Simulation summary

When PbTiO3 (P4mm) is measured, a = 3.904, c = 4.15 Å (tetragonal perovskite, 298 K) and the density is 7.95 g/cm³ (tetragonal, single crystal, 293 K).
Task: estimate the PBEsol result for tetragonal lead titanate in P4mm.
Answer: a-axis lattice constant 3.875 Å, calculated density 7.997 g/cm^3, average nearest-neighbor distance 1.999 Å, distance from lead to the closest atom in its first coordination shell 2.509 Å and longest Pb–neighbour distance in the first coordination sphere 2.782 Å

Task: estimate the optB86b-vdW result for HfWRuC in P-6m2 (remark: doubtful: it includes the strain energy of another functional's geometry).
Answer: formation energy from the elements -0.31 eV/atom